Calculated properties

initially clean α-MoO3(010) surface after adsorption of 1.5 HBr molecules per nm², simulation cell with a 1.29 nm² cross-section parallel to the surface
functional: r2SCAN+rVV10
remark: the slab may be too thin
mean Bader charge (added H bonded to 1 Br): 0.17 e
mean H-Br bond length (added H bonded to 1 Br): 1.427 Å

a free-standing (100) film of 6 cation layers cut from polar orthorhombic (Pca21) HfO2, polar axis c, with 2 NH3 taken up on each face per 25 Å² cell
functional: one-shot HSE06 on r2SCAN+rVV10 orbitals and geometries
remark: not checked against measurements; it may have no barrier to the lower form; sensitive to the arrangement of H; only metastable; the k-mesh can miss a band edge
electron affinity (from the bulk band edge, mean of both faces): -1.22 eV

Lu2Au2In in P4/mbm
functional: RPBE + Boltzmann transport
remark: the same calculation in r2SCAN missed its lab check; the phonons aren't converged; the lattice has imaginary phonons at 295 K in one or more functionals
phonon-limited resistivity at 373 K (along a): 68.4 μΩ cm
phonon-limited resistivity at 373 K (along c): 29.6 μΩ cm
phonon-limited resistivity at 373 K (averaged over directions): 47.6 μΩ cm

the aqueous cleavage of the W-N bond of WO2(OH)-NHWO2OH (a cluster model of the oxidised surface of a nitride of W) by OH⁻, 3 further explicit waters, etchant at 1 mol/L, hydrolysis
functional: ωB97M-V/SMD//B3LYP-D4
remark: this method missed its lab check; includes the metal's uptake of water; the metal may hold too few waters; forms with a further bridge, which can be much lower, were left out
electronic energy of the reactant complex relative to the separated reactants: -214.8 kJ/mol
electronic energy of the transition state relative to the separated reactants (W-N breaks): -192.1 kJ/mol
electronic energy of the product complex relative to the separated reactants: -275.0 kJ/mol

SiO2(101) (α-cristobalite, single SiOH: 4.9 nm⁻²), I atom (in a molecule with no bond to the surface; bonded to 5 F) of intact adsorbed IF5, surface coverage 0.61 nm⁻²
functional: r2SCAN ΔSCF on r2SCAN+rVV10 geometries
remark: not checked against measurements
core-level I 3d5/2 binding-energy shift (relative to I bonded to 5 F in gaseous IF5): -1.09 eV
initial-state part of the I 3d5/2 shift (relative to I bonded to 5 F in gaseous IF5): -0.25 eV
final-state (screening) part of the I 3d5/2 shift (relative to I bonded to 5 F in gaseous IF5): -0.84 eV

amorphous In-Ga-Zn-O (In:Ga:Zn = 1:3:2), O atom (bonded to 1 Ga and 2 Zn; 2.66 Å from the defect) at an O vacancy holding one H (charge +1; as H on metal; the missing O was bonded to 2 Ga and 2 Zn; nearest metals Zn at 1.7 Å, Ga at 1.9 Å, Ga at 2.3 Å, Zn at 2.4 Å and Ga at 3.4 Å)
functional: HSE06 on r2SCAN geometries
remark: such values missed their lab check; a learned potential made the glass
quadrupole coupling C_Q of ¹⁷O: -3.56 MHz

InMe3 adsorbed on Ge(111), with one H on each top Ge atom, molecular adsorption, coverage 0.80 nm⁻²
functional: RPBE-D3//r2SCAN+rVV10
remark: not checked against measurements; at best metastable, as a reacted form is lower in r2SCAN+rVV10
adsorption energy (negative if bound): -0.41 eV

Ga2O3 in the amorphous phase, O atom (bonded to 3 Ga; 3.04 Å from the defect) at interstitial H (charge -1; as H on metal; nearest metals Ga at 1.6 Å, Ga at 1.8 Å, Ga at 2.8 Å, Ga at 2.8 Å and Ga at 3.0 Å)
functional: LAK on r2SCAN geometries
remark: such values missed their lab check; a learned potential made the glass; usually not the lowest form at this charge; includes a lasting rearrangement of the glass
quadrupole coupling C_Q of ¹⁷O: 4.67 MHz

reaction Zr(CH3)2Cp2(g) + 3 SiH2I2(g) → ZrSi2(s) + CpH(g) + SiI4(g) + 7/2 C2H4(g) + 2 HI(g)
functional: r2SCAN+rVV10//rev-vdW-DF2
remark: this method missed its lab check, putting depositions too far uphill
electronic reaction energy: 2.82 eV
reaction free energy with each gas at 1 bar (200 °C): 0.66 eV
reaction free energy with each gas at 1 bar (300 °C): 0.20 eV
reaction free energy with each gas at 1 bar (400 °C): -0.25 eV

o-HfO2 (Pca2_1) anion-codoped with N (3.12% of the anion sites) and H (3.12% of the anion sites), fully relaxed Hf32O60N2H2 supercell, single-domain, x_1 along the long axis and x_3 along P, with P referenced to fluorite
functional: DFT (PBEsol)
remark: not checked against measurements
piezoelectric constant e33: -1.04 C/m²
piezoelectric constant e31: -1.38 C/m²
piezoelectric constant e32: -1.29 C/m²
piezoelectric constant e15: -0.22 C/m²
piezoelectric constant e24: 0.60 C/m²

hydrolysis of the Zr–O bond in the ZrO2 cluster model Zr(OH)F2-OZr(OH)3 by H2O in aqueous solution, hydrolytic cleavage in neat water with 3 additional explicit waters
functional: ωB97M-V/C-PCM//B3LYP-D4
remark: this method missed its lab check; includes the metal's uptake of water; the metal may hold too few waters; forms with a further bridge, which can be much lower, were left out
Gibbs energy of the reactant complex relative to the separated reactants (25 °C): -156.8 kJ/mol
Gibbs energy of the transition state relative to the separated reactants (Zr-O breaks, 25 °C): -96.3 kJ/mol
Gibbs energy of the product complex relative to the separated reactants (25 °C): -117.4 kJ/mol

regular O atom near the a-Al2O3/a-In3GaZn2O8 interface, 2.0 Å into the amorphous Al2O3 from interface 1, total charge +1, reaction: O-H → H on another O, sought towards the channel's middle
functional: r2SCAN + harmonic transition-state theory
remark: one path at one site in one model; only H's modes are counted; no tunnelling; not checked against measurements
kinetic isotope effect on the forward rate, hydrogen over deuterium (at 125 °C): 2.3
kinetic isotope effect on the forward rate, hydrogen over deuterium (at 400 °C): 1.8

(0001) surface of β-Si3N4 bearing 6.0 NH2 and 6.0 NH per square nanometer, band of the rock of CH3 bonded to N (mixed with the antisymmetric N-C stretch of CH3 bonded to N; the lower in wavenumber of 2 such; 10 modes per cell) at the reacting site after the step N-H* + Hf(NMe2)4 → N-Hf(NMe2)3* + HNMe2, cell covering 1.5 square nanometres
functional: r2SCAN+rVV10
remark: such values missed their lab check in r2SCAN+rVV10; the product may have lower forms
harmonic wavenumber of the band's lowest mode: 1068 cm-1
harmonic wavenumber of the band's highest mode: 1156 cm-1
harmonic wavenumber (as seen by a field normal to the surface): 1131 cm-1
harmonic wavenumber (as seen by a field parallel to the surface): 1119 cm-1

near-interfacial V_O defect with one N atom added, a-SiO2 on a-InGaZnO4, within non-crystalline SiO2, 0.3 Å from interface no. 1
functional: r2SCAN meta-GGA
remark: one site in one model; a nearby site is lower; a lower state of another sort isn't counted; the passivant doesn't stay bonded at the defect; includes a wider rearrangement of the stack; an unsure charge correction; its depth differs with its charge; not checked against measurements
passivation reaction energy (negative if exothermic) exchanging atoms with N2 molecules (Fermi level at mid-gap of amorphous InGaZnO4): 1.02 eV

a-InZnO (In:Zn = 2:1), O atom (neighbours In at 2.11 Å (which has 5 O), In at 2.16 Å (5 O), In at 2.19 Å (6 O), In at 2.31 Å (6 O); 2.42 Å from the defect) at an O vacancy (charge 0; the missing O was bonded to 4 In; nearest metals In at 2.0 Å, In at 2.0 Å, In at 2.5 Å, In at 2.6 Å and In at 3.3 Å), broadening width 1 eV, energies corrected to reproduce the experimental peak in ZnO
functional: r2SCAN with half a core hole
remark: not checked against measurements; a learned potential made the glass; it may ionize in a larger cell; includes a lasting rearrangement of the glass
peak cross-section of the O K-edge absorption (1st of 3 peaks): 0.98 Mb
peak cross-section of the O K-edge absorption (2nd of 3 peaks): 0.76 Mb
peak cross-section of the O K-edge absorption (3rd of 3 peaks): 1.03 Mb

perovskite SrHfO3 with 1 Bi for Sr and 1 K for Sr in 8 formula units, lowest arrangement found, stress-free, space group Pm, pseudocubic axes a ≤ b ≤ c
functional: DFT (PBEsol)
remark: the same calculation in r2SCAN+rVV10 missed its lab check; the cell is polar, so this may be a frozen ferroelectric's response
soft-mode frequency along a: 38 cm-1
soft-mode frequency along b: 44 cm-1
soft-mode frequency along c: 59 cm-1
soft-mode share of the ionic permittivity along a: 0.37
soft-mode share of the ionic permittivity along b: 0.35
soft-mode share of the ionic permittivity along c: 0.15